{"formula": "ScZr2Co3 intermetallic", "sg": "No. 164", "xc": "r²SCAN", "unscreened plasma frequency [eV]": 3.92, "root-mean-square Fermi velocity [×10⁵ m/s]": 4.77, "ρ0 × λ [×10⁻¹⁶ Ω m²]": 15.9, "lowest plasma frequency ωp [eV]": 3.80, "largest intraband plasma frequency [eV]": 3.97, "resistivity scaling figure of merit ρλ for the best axis [×10⁻¹⁶ Ω m²]": 15.4}
{"formula": "SrCu2Bi2", "sg": "P21/m", "xc": "r²SCAN+rVV10", "mean atoms-in-molecules (AIM) basin volume for Sr [Å³]": 20.4, "mean atoms-in-molecules (AIM) basin volume for Cu [Å³]": 17.8, "mean atoms-in-molecules (AIM) basin volume for Bi [Å³]": 32.1}
{"formula": "Nb3Mo2Fe intermetallic", "sg": "No. 65", "xc": "r²SCAN", "magnetic moment per atom [μB per atom]": 0.22}
{"formula": "copper gallium hafnium selenide CuGaHfSe3", "sg": "No. 63", "xc": "r²SCAN", "calculated slope of the minimum direct gap vs. ln(V/V0) [eV]": 0.60, "bulk modulus [GPa]": 39.9}